{"formula": "amorphous ternary oxide containing indium and zinc in a mole ratio of 1 to 5", "case": "Zn atom (bonded to 4 O at 1.94 to 1.99 Å), quenched sample no. 4, free of defects", "xc": "LAK on r²SCAN geometries", "remark": "such values missed their lab check; a learned potential made the glass", "C_Q(⁶⁷Zn) [MHz]": 8.5}
{"formula": "amorphous ternary oxide containing gallium and zinc in a mole ratio of 1 to 2", "case": "Zn atom (bonded to 5 O; to 4 O without the defect; 2.69 Å from the defect) at interstitial H (charge -1; as a hydroxyl; nearest metals Zn at 2.3 Å, Zn at 2.4 Å, Zn at 2.6 Å, Zn at 2.7 Å and Ga at 3.0 Å)", "xc": "LAK on r²SCAN geometries", "remark": "such values missed their lab check; a learned potential made the glass; metals trap two of the electrons, and in HSE06 such forms are almost never as stable as charge +1; includes a lasting rearrangement of the glass", "C_Q(⁶⁷Zn) [MHz]": 9.1}
{"formula": "amorphous ternary oxide containing gallium and zinc in a mole ratio of 1 to 5", "case": "Zn atom (bonded to 4 O; 3.40 Å from the defect) at interstitial H (charge -1; as H on metal; nearest metals Zn at 1.6 Å, Zn at 1.6 Å, Zn at 2.8 Å, Zn at 2.9 Å and Zn at 3.2 Å)", "xc": "DFT-r2SCAN", "remark": "such values missed their lab check; a learned potential made the glass; usually not the lowest form at this charge; includes a lasting rearrangement of the glass", "C_Q(⁶⁷Zn) [MHz]": -20.4, "asymmetry parameter η of the electric field gradient tensor": 0.56}
{"formula": "amorphous ternary oxide containing gallium and zinc in a mole ratio of 1 to 1", "case": "Zn atom (bonded to 4 O; 3.65 Å from the defect) at interstitial H (charge -1; as H on metal; nearest metals Zn at 1.6 Å, Zn at 1.8 Å, Ga at 2.9 Å, Zn at 3.2 Å and Zn at 3.3 Å)", "xc": "HSE06 on r²SCAN geometries", "remark": "such values missed their lab check; a learned potential made the glass; usually not the lowest form at this charge", "C_Q(⁶⁷Zn) [MHz]": 20.6}
{"formula": "amorphous Ga-Zn oxide (Ga:Zn = 2:1)", "case": "Zn atom (bonded to 4 O; 3.84 Å from the defect) at interstitial H (charge -1; as H on metal; nearest metals Ga at 1.5 Å, Ga at 2.6 Å, Ga at 2.8 Å, Ga at 3.1 Å and Zn at 3.1 Å)", "xc": "DFT-r2SCAN", "remark": "such values missed their lab check; a learned potential made the glass; usually not the lowest form at this charge; includes a lasting rearrangement of the glass", "C_Q(⁶⁷Zn) [MHz]": 21.8, "asymmetry parameter η of the electric field gradient tensor": 0.75}
{"formula": "amorphous ternary oxide containing indium and zinc in a mole ratio of 1 to 3", "case": "Zn atom (bonded to 4 O and 1 H; to 4 O without the defect; 2.24 Å from the defect) at interstitial H (charge -1; as H on metal; nearest metals Zn at 1.7 Å, In at 1.9 Å, Zn at 2.2 Å, In at 2.5 Å and Zn at 2.9 Å)", "xc": "HSE06 on r²SCAN geometries", "remark": "such values missed their lab check; a learned potential made the glass; usually not the lowest form at this charge", "C_Q(⁶⁷Zn) [MHz]": -13.8}
{"formula": "amorphous In-Ga-Zn oxide (In:Ga:Zn = 1:4:1)", "case": "Zn atom (bonded to 4 O; 3.74 Å from the defect) at an O vacancy with one H 3.1 Å away (charge -1; as H on metal; the missing O was bonded to 3 Ga; the metals nearest to the vacant site are Ga at 1.6 Å, Ga at 2.3 Å, Ga at 2.6 Å, Ga at 3.0 Å and Zn at 3.2 Å)", "xc": "LAK on r²SCAN geometries", "remark": "such values missed their lab check; a learned potential made the glass; it may ionize in a larger cell; metals trap two of the electrons, and in HSE06 such forms are almost never as stable as charge +1; includes a lasting rearrangement of the glass", "C_Q(⁶⁷Zn) [MHz]": -29.3}
{"formula": "amorphous In-Zn oxide (In:Zn = 1:2)", "case": "Zn atom (bonded to 4 O at 1.95 to 2.09 Å), defect-free, quenched sample 3", "xc": "r²SCAN with semicore states", "remark": "such values missed their lab check; a learned potential made the glass", "C_Q(⁶⁷Zn) [MHz]": 23.1}
{"formula": "a-InGaZnO (In:Ga:Zn = 5:1:6)", "case": "Zn atom (bonded to 4 O at 1.94 to 2.15 Å), quenched sample no. 5, free of defects", "xc": "r²SCAN with semicore states", "remark": "such values missed their lab check; a learned potential made the glass", "C_Q(⁶⁷Zn) [MHz]": 23.3}
{"formula": "amorphous In-Zn oxide (In:Zn = 2:1)", "case": "Zn atom (bonded to 4 O at 1.90 to 2.19 Å), defect-free, quenched sample 3", "xc": "r²SCAN with semicore states", "remark": "such values missed their lab check; a learned potential made the glass", "C_Q(⁶⁷Zn) [MHz]": 30.7}
{"formula": "a-InGaZnO (In:Ga:Zn = 1:3:6)", "case": "Zn atom (bonded to 5 O at 2.04 to 2.25 Å), quenched sample no. 6, free of defects", "xc": "r²SCAN with semicore states", "remark": "such values missed their lab check; a learned potential made the glass", "C_Q(⁶⁷Zn) [MHz]": 29.5}
{"formula": "a-InGaZnO (In:Ga:Zn = 2:1:3)", "case": "Zn atom (bonded to 4 O; 3.81 Å from the defect) at an O vacancy holding two H (charge 0; as two H on metals; the missing O was bonded to 4 In; nearest metals In at 2.2 Å, In at 2.3 Å, In at 2.4 Å, In at 2.8 Å and Zn at 3.0 Å)", "xc": "HSE06 on r²SCAN geometries", "remark": "such values missed their lab check; a learned potential made the glass", "C_Q(⁶⁷Zn) [MHz]": 28.2}